Simulation summary

Q: What does PBEsol give for CoNb8 (Fmmm) (P = 4 GPa)?
A: The magnetic moment is 0.0 μB/atom.

Q: What does SOGGA give for Ca2GeS3 (C2/c)?
A: The electron effective mass is 0.60 m_e.

Q: What does evGW0@r2SCAN give for In8P7Sb (P-4m2) (keeping the In8As7Sb lattice)?
A: The computed smallest direct gap is 0.400 eV.

Task: estimate the HSE06+BSE result for Zn2MgCl6 (C2/m) (ε_biax = -1.5% in the (001) plane).
Answer: binding energy of the lowest direct exciton 1.016 eV and refractive index at 589 nm with excitons 1.967

Q: What does PBEsol+DMFT give for Sr8Ir4CoPd3 (R3m)?
A: The largest lasting moment of a d shell in the paramagnet is 1.252 μB, the largest instantaneous moment of a d shell is 1.684 μB and the mass enhancement of the quasiparticles is 2.443.

Task: estimate the PBEsol result for InZnGeAs3 (Cm) (ε_biax = +1.5% in the (001) plane).
Answer: density of states within about 0.2 eV of the Fermi level 0.050 states/eV per atom, energy relative to the unstrained cell 3.484 meV/atom and mean in-plane stress, positive in tension 1.531 GPa

Q: What does PBEsol give for Pt2PdFe9 (P4/mmm) (-0.5% uniaxial strain along [001])?
A: The lattice constant a is 3.683 Å, the lattice constant c is 10.97 Å, the density is 11.15 g/cm³, the mean distance to the nearest neighbour is 2.592 Å, the shortest distance from Fe to its first shell of neighbours is 2.589 Å and the longest distance from Fe to its first shell of neighbours is 2.605 Å.

Q: What does LDA give for Ni7Nb (Fm-3m) (remark: doubtful)?
A: The formation energy is -0.1 eV/atom.